HfPt3Pd4 (No. 71), (100) facet, 9.8 Å thick by LDA (remark: doubtful: it includes the strain energy of another functional's geometry) -> surface energy γ 2.53 J m-2
WMo3SSe7 (No. 6) by DD-PBE0 -> calculated largest E_g near the Fermi energy 1.291 eV, calculated highest occupied to lowest unoccupied eigenvalue gap 1.291 eV
MgPd6Zn5 (No. 65), (010) facet, 12.3 Å thick by GGA-PBEsol -> surface energy γ 1.62 J m-2
Hf2ZrS4Se2, neutral Zr vacancy in a sheet, 36-atom cell, from the pure elements by SCAN (remark: doubtful: it includes the strain energy of another functional's geometry) -> defect formation enthalpy ΔH_f 8.19 eV
Sc2Pt3Sn (P-3m1), Pb substituting for Sn, 1 in 6 by GGA-PBEsol -> density of states N(E) averaged over approximately E_F ± 0.4 eV 0.489 states/eV per atom
Sb2VO5 (No. 2), germanium substitutional on antimony (Ge(Sb)), substituted fraction x = 1/8 by HSE -> calculated highest occupied to lowest unoccupied eigenvalue gap 1.426 eV, net spin magnetization integrated over the cell 1 Bohr magnetons, largest atomic spin magnetic moment 1.005 Bohr magnetons
InAsF6 (No. 148), (11-20) facet, 15.2 Å thick by GGA-PBEsol -> E_vac − E_CBM 4.32 eV
A15 Nb3Ga by GGA-PBEsol -> ΔH_f -0.22 eV atom⁻¹